MoSe2 (R-3m), on the lattice of SnSe2 / rev-vdW-DF2 / net magnetization 0.11 Bohr magnetons per atom